Computed values

Q: What does DFT-r2SCAN give for Ga at an interstitial site (Ga(i)) in dimolybdenum carbide (Pbcn, no. 60) (remark: not checked against measurements)?
A: The solution energy (against bulk Ga) is 4.54 eV.

Q: What does PBEsol on r2SCAN geometries give for interstitial Re in amorphous MoN (relaxed from the largest voids, mean over sites) (remark: not checked against measurements; a learned potential made the glass; the glass settled further at some sites)?
A: The solution energy (against bulk Re) is 0.74 eV.